Simulation summary

| Compound | Symmetry | Theory | Energy of formation [eV per atom] |
|---|---|---|---|
| Sr2ZnGeS5 | Pca21 | DFT (r2SCAN) | -1.46 |
| Sc3Sn | No. 194 | DFT (r2SCAN) | -0.51 |
| ordered Ba0.5Sr0.5CaSi | No. 26 | DFT (r2SCAN) | -0.54 |
| Ru6Si | P21/m | DFT (r2SCAN) | -0.07 |
| RhVOF4 | Cc | r2SCAN+U | -2.38 |
| CaY2Te4 | No. 227 | r2SCAN+rVV10 | -1.66 |
| Mn2NbO6 | No. 102 | r2SCAN+U | -2.32 |
| GdBiO3 | P63cm | DFT (r2SCAN) | -2.39 |
| BiFe12O19 | No. 40 | r2SCAN+U | -1.63 |
| ZrTa2O7 | No. 166 | r2SCAN+rVV10 | -3.17 |
| Zn2CoF6 | No. 60 | r2SCAN+U+rVV10 | -2.51 |
| GaAlBN3 | P21 | DFT (r2SCAN) | -1.01 |
| La4NiSb5 | P4/nmm | r2SCAN+rVV10 | -1.23 |
| NaMgAlIrO6 | No. 146 | r2SCAN+rVV10 | -1.99 |
| BaMn2SbP | No. 63 | DFT (r2SCAN) | -0.87 |
| Sc2Ga3N5 | P3m1 | DFT (r2SCAN) | -1.23 |